Computed values

platinum silicide (Pnma, #62), random distribution of platinum vacancies, 24% of Pt sites, equivalent to 12.0 per 100 total lattice sites
functional: DFT-PBEsol
remark: the perfect host distorts too; a cell changed shape, which a film might not allow
electronic density of states at the Fermi energy, N(E<sub>F</sub>): 0.26 states/(eV atom)

amorphous SiO<sub>2</sub> with a free OH surface concentration of 1.4 × 10¹⁴ cm⁻², recoil ejection of H from the surface, PKA: outermost H with 1 H–O bond to the surface, direction: outward normal, cell: 1.45 nm², temperature: 0 K
functional: PBEsol on r2SCAN geometries
remark: not checked against measurements; a learned potential made the glass
energy cost of removing a neutral hydrogen atom with all atomic positions fixed: 5.62 eV

two-atom system of uncharged Mo and Ir in free space, lowest potential curve found, separated-atom asymptote set to zero
functional: scalar-relativistic Hartree-Fock
remark: not checked against measurements; lacks spin-orbit coupling, which matters here
E<sub>int</sub> at R = 1.1 Å: 145.8 eV
E<sub>int</sub> at R = 1.2 Å: 89.47 eV
E<sub>int</sub> at R = 1.3 Å: 54.66 eV
E<sub>int</sub> at R = 1.4 Å: 33.35 eV
E<sub>int</sub> at R = 1.5 Å: 20.43 eV
E<sub>int</sub> at R = 1.6 Å: 12.71 eV

two-atom system of uncharged Al and Ar in free space, CM-frame energies, classical scattering off the repulsive wall of the lowest electronic state found
functional: scalar-relativistic r2SCAN
remark: not checked against measurements
transport cross section at 100 eV: 3.28 Å²
transport cross section at 300 eV: 1.67 Å²
transport cross section at 1000 eV: 0.736 Å²
transport cross section at 3000 eV: 0.305 Å²